Calculated properties

r²SCAN run on Ga3B2SbN3As3 [P31m] finished: E_form = 0.01 eV per atom
rVV10 run on Co2AlSi [Fm-3m], spins ferromagnetic finished: E_form = -0.51 eV per atom
GGA-PBEsol run on Ti2Co3Si [P63/mmc] finished: E_form = -0.67 eV per atom
r²SCAN run on Pt5CuP [P4/mmm] finished: E_form = -0.28 eV per atom
GGA-PBEsol run on CdZn6S7 [R3m] finished: E_form = -0.77 eV per atom
r²SCAN run on Ti5Rh3 [P4/mmm] finished: E_form = -0.70 eV per atom
GGA-PBEsol run on BaYCu2Ge2 [P-3m1] finished: E_form = -0.58 eV per atom
LDA run on Y2Ni3 [Cmce] (remark: doubtful: it includes the strain energy of another functional's geometry) finished: E_form = -0.43 eV per atom
LDA run on Mg3SnGe5P6 [Cm] (remark: doubtful: it includes the strain energy of another functional's geometry) finished: E_form = -0.20 eV per atom
rVV10 run on C10H10Au2Cl2N2S2 [P-1] finished: E_form = -0.11 eV per atom
TPSS run on AlB4N5 [I-4] finished: E_form = -1.09 eV per atom
OFR2 run on Lu2SnO [P4/nmm] (remark: doubtful: it includes the strain energy of another functional's geometry) finished: E_form = -1.91 eV per atom
LAK run on Ga3Al2P4Sb [R3m] finished: E_form = -0.52 eV per atom
rev-vdW-DF2 run on V2Pt3S6Se4 [P3m1] finished: E_form = -0.56 eV per atom
LDA run on BaSrTl4O4 [P2/m] (remark: doubtful: it includes the strain energy of another functional's geometry) finished: E_form = -1.64 eV per atom
r2SCAN+D3(BJ)-ATM run on ZrTi5Ga2O2 [Amm2] finished: E_form = -1.48 eV per atom
PET-OMAD-S (machine-learned potential) run on NaAg3C4N4S4 [P1] finished: E_form = 0.12 eV per atom
LDA run on MgCd2Hg2S5 [C2/m] (remark: doubtful: it includes the strain energy of another functional's geometry) finished: E_form = -0.80 eV per atom
r²SCAN run on V2PdAuS4 [P-31m] finished: E_form = -0.83 eV per atom
SevenNet-l3i5 (machine-learned potential) run on CrFe2Ni9 [P4/mmm] finished: E_form = -0.07 eV per atom
LDA run on LiTaO2 [P63/mmc] finished: E_form = -2.77 eV per atom
RPA@PBEsol run on Mn4HgGaC2 [P-6m2], spins ferromagnetic (remark: doubtful: it includes the strain energy of another functional's geometry) finished: E_form = -0.08 eV per atom
SevenNet-l3i5 (machine-learned potential) run on UPdAu4 [F-43m] finished: E_form = -0.12 eV per atom
r²SCAN run on Cd4S3Te [C2/c] (remark: doubtful: it includes the strain energy of another functional's geometry) finished: E_form = -0.59 eV per atom
MACE-MPA-0+D3(BJ) (machine-learned potential) run on Al3NbO7 [Pnma] finished: E_form = -2.79 eV per atom
r²SCAN run on CdHg2Zn2S5 [C2221] finished: E_form = -0.61 eV per atom
HSE run on Ta3Ag [Pm-3n] finished: E_form = 0.30 eV per atom
r2SCAN+rVV10 run on Ta4CoNi3Si4 [Pmm2] finished: E_form = -0.25 eV per atom
rSCAN run on MgPd3Cu2 [P-3m1] finished: E_form = -0.39 eV per atom
r²SCAN run on HfSn2O6 [P-31m] finished: E_form = -2.48 eV per atom
GGA-PBEsol run on Mn12Si5 [R32] finished: E_form = -0.29 eV per atom
vdW-DF3-opt2 run on Hf2Rh6C [Fm-3m] finished: E_form = -0.75 eV per atom